Simulation summary

tetragonal In2Ga9Sn [P4/mmm, tetragonal] / r2SCAN / D(EF): 0.39 per eV per atom
La2ZrPt4Ge3 [P-4m2] / r2SCAN / V/N: 20.2 Å³ per atom
BaUO3 [Imma] / r²SCAN+U / formation energy relative to the convex hull: 0.0 meV/atom / calculated density: 8.10 g/cm³; vs experimental value: BaUO3 (cubic perovskite, Pm-3m): density = 8.25 g/cm³
Eu2O2Br [C2/m] / r2SCAN / average net Bader charge per Eu atom: 1.80 e / average net Bader charge per O atom: -1.39 e / average net Bader charge per Br atom: -0.82 e
monoclinic Rb2KUTe4 [P2/m, monoclinic] / r²SCAN+rVV10 / average Bader volume of Rb: 31.2 Å³ / average Bader volume of K: 21.5 Å³ / average Bader volume of U: 22.7 Å³ / average Bader volume of Te: 53.8 Å³
tetragonal Rb4AgF5 [I4, tetragonal] / r2SCAN / rubidium electric field gradient (Vzz): -3.41 ×10²¹ V/m² / η of the EFG at Rb: 0.91 / Rb quadrupolar coupling constant CQ (absolute value): 11.0 MHz / maximum rubidium nuclear quadrupole resonance (NQR) frequency: 6.22 MHz / silver electric field gradient (Vzz): 4.59 ×10²¹ V/m² / η of the EFG at Ag: 0.00
MnAuAl [P63/mmc] / r2SCAN / bulk modulus B: 120 GPa
CsZnPO4 [Pna21] / r2SCAN / me*: 0.47 m₀
monoclinic TlPb2TaO6 [C2/m, monoclinic] / r2SCAN / ΔEf: -1.78 eV per atom
Cs3Tm3PuS8 [R-3m] / r²SCAN+rVV10 / mh* (ab plane): 1.3 m₀ / hole eff. mass (c direction): 10 m₀
C11H12Cl2N2OS2 [P-1] / r²SCAN+rVV10 shifted to the HSE06 gap / index of refraction at 49° to the b-axis for a wavelength of 589 nm: 1.71 / n (λ = 589 nm, E at 11° to c): 1.88 / index of refraction at 48° to the b-axis for a wavelength of 589 nm: 1.98
monoclinic DyP5 [P21/m, monoclinic] / r2SCAN / number of electrons in occupied 5d states per Dy atom: 1.9 / centroid of the occupied Dy 5d PDOS (E_VBM = 0): -2.86 eV / number of electrons in occupied 3p states per P atom: 3.5 / centroid of the occupied P 3p PDOS (E_VBM = 0): -3.85 eV
cubic TaMnFe4 [F-43m, cubic] / r2SCAN / reflectance at 450 nm: 55 % / reflectance at 550 nm: 62 % / reflectance at 633 nm: 61 % / reflectance at 650 nm: 60 %
monoclinic YCu11Zn [C2/m, monoclinic] / r2SCAN / product of resistivity and electron mean free path along the least favourable axis: 16.5 ×10⁻¹⁶ Ω m²
cubic YScPdCu [F-43m, cubic] / r2SCAN / reflectance at 450 nm: 27 % / reflectance at 550 nm: 50 % / reflectance at 633 nm: 57 % / reflectance at 650 nm: 58 %
triclinic LiUVO6 [P-1, triclinic] / r²SCAN shifted to the HSE06 gap / index of refraction at 39° to the b-axis for a wavelength of 589 nm: 1.90 / n (λ = 589 nm, E at 47° to a): 1.93 / n (λ = 589 nm, E at 39° to c): 1.97
trigonal TiCl3 (titanous chloride) [P31, trigonal] / r²SCAN+U+rVV10 / Curie–Weiss θ: -34 K
hexagonal Sr3TaN3 [P63/m, hexagonal] / r2SCAN / calculated hydrostatic deformation potential of the lowest direct gap (dE/d ln V): -2.15 eV / bulk modulus of elasticity: 63.2 GPa
orthorhombic Sr3Pd2Al9 [Immm, orthorhombic] / r2SCAN / D(EF): 0.38 per eV per atom
trigonal Sr3ScRu2O9 [P-3m1, trigonal] / r2SCAN / Sr-4d N(EF) per eV per Sr atom: 0.020 / Sc-3d N(EF) per eV per Sc atom: 0.051 / Ru-4d N(EF) per eV per Ru atom: 0.75 / O-2p N(EF) per eV per O atom: 0.075
Y4Ni2AlGe4 [C2/m] / r2SCAN / reflectance at 450 nm: 48 % / reflectance at 550 nm: 50 % / reflectance at 633 nm: 52 % / reflectance at 650 nm: 51 %
monoclinic BaLaAgTe3 [P21/m, monoclinic] / r²SCAN+rVV10 / formation energy relative to the convex hull: 24 meV/atom / cohesive energy of the solid: 4.39 eV per atom / calculated density: 5.96 g/cm³ / formation energy with SOC: -1.531 eV per atom
orthorhombic Y3Cu2Ga9 [Immm, orthorhombic] / r2SCAN / product of resistivity and electron mean free path along the least favourable axis: 22.1 ×10⁻¹⁶ Ω m²
Sc4RhCu2In [R-3m] / r2SCAN / reflectance at 450 nm: 39 % / reflectance at 550 nm: 43 % / reflectance at 633 nm: 45 % / reflectance at 650 nm: 45 %